DFT results

β-nickel monoaluminide, chromium incorporated on the nickel sublattice (Cr(Ni)) / DFT-PBEsol (remark: it may have changed its form; not checked against measurements) / change in formation energy at -2% biaxial strain in the (001) plane: 28 meV
monoclinic zirconia (P21/c), magnesium incorporated on the zirconium sublattice paired with a hydrogen interstitial (Mg(Zr)–H(i)), in its lowest form at each charge / DFT-HSE06 (remark: the pair may not be bound; it may have changed its form; not checked against measurements) / change in formation energy at -2% biaxial strain in the (001) plane (charge -3, Fermi level at the valence band top): 364 meV
anatase TiO2 (I41/amd), Fe on Ti's site, in its lowest form at each charge / DFT-HSE06 (remark: the supercell may bias an open shell's anisotropy; it may have changed its form; not checked against measurements) / change in formation energy at -2% biaxial strain in the (001) plane (charge 0): -28 meV
4H-silicon carbide (P63mc), tantalum incorporated on the silicon sublattice (Ta(Si)), in its lowest form at each charge / DFT-HSE06 (remark: a charge isn't stable at this strain; not checked against measurements) / change in formation energy at -2% biaxial strain in the (001) plane (charge -1, Fermi level at the valence band top): 577 meV / change in formation energy at -1% strain under uniaxial stress along [100] in the most favourable orientation (charge -1, Fermi level at the valence band top): 60 meV
InGaZnO4 (P2/m), interstitial F next to interstitial H, with its cations ordered, in its lowest form at each charge / DFT-HSE06 (remark: it may have changed its form; not checked against measurements) / change in formation energy at -2% biaxial strain in the (001) plane (charge 0): 493 meV
zinc oxide (ZnO), carbon incorporated on the oxygen sublattice (C(O)), in its lowest form at each charge / DFT-HSE06 (remark: it may have changed its form; not checked against measurements) / change in formation energy at -2% biaxial strain in the (001) plane (charge 0): -35 meV